Task: estimate the PBEsol result for SrPd2SiP (space group I4mm).
Answer: density of states within about 0.2 eV of the Fermi level 0.444 states/eV per atom, shear modulus (Hill average) 52.39 GPa, Young's modulus (Hill average) 136.4 GPa, elastic constant C11 184.1 GPa, elastic constant C12 54.42 GPa and elastic constant C13 93.71 GPa